r²SCAN on HSE06 geometries predicts that the H interstitial complexed with substitutional Ge on the Si site in alpha-quartz silicon dioxide [No. 154] (charge 0, spin 1/2, about C1 symmetry, nucleus: O with 2 Si at 1.61 to 1.62 Å, 2.79 Å from the atom with the most spin) (remark: this charge is never the stable one) has an electric quadrupole interaction constant eQV_zz/h of O-17 of -5.23 MHz and a Voronoi atomic spin population ρ of 0.084 electrons.

r²SCAN on HSE06 geometries predicts that substitutional Si on the Hf site in hafnia (HfO2) [No. 29] (charge +1, spin 1/2, about C1 symmetry, nucleus: O with 1 Si at 1.87 Å and 2 Hf at 2.10 to 2.23 Å, 2.23 Å from the atom with the most spin) (remark: the electron may be partly the host's own) has an electric quadrupole interaction constant eQV_zz/h of O-17 of -3.25 MHz and a Voronoi atomic spin population ρ of 0.263 electrons.

r²SCAN on HSE06 geometries gives a missing O atom complexed with substitutional Si on the Al site in alpha-aluminum oxide [No. 167] (charge 0, spin 1/2, about C1 symmetry, nucleus: O with 4 Al at 1.83 to 2.02 Å, 4.35 Å from the atom with the most spin) (remark: this charge is never the stable one) an electric quadrupole interaction constant eQV_zz/h of O-17 of 2.25 MHz and a Voronoi atomic spin population ρ of 0.057 electrons.